DFT results

Within rVV10, Ti2SiBiTe2 (P-4m2) is found to have an atomic volume of 22.4 Å3/atom.